Computed values

crystal, system, method, remark, Ni-Al bond length (min) [Å], length of the longest nickel–aluminum bond [Å], lower end of the Ni–Ni bond-length range [Å], maximum bond distance r_max(Ni–Ni) [Å], Ni–Si(ads) bond length [Å]
clean NiAl(110) slab, "surface Ni atom (bonded to 6 Al and 4 Ni, and to Si of the adsorbate; 0.2 Å below the adsorbate-free surface's top heavy atom) beside intact adsorbed Si(OEt)4, surface concentration Γ = 1.08 nm⁻²", r²SCAN+rVV10, "partly dissociated, with a bond stretched by over 18%", 2.35, 2.58, 2.70, 3.08, 2.21